{"formula": "LaLuAl2O6", "sg": "P4/mmm, no. 123", "xc": "AM05", "remark": "doubtful: it includes the strain energy of another functional's geometry", "mixing energy relative to LaAlO3 and LuAlO3 in the Pm-3m structure [meV per atom]": 4.705}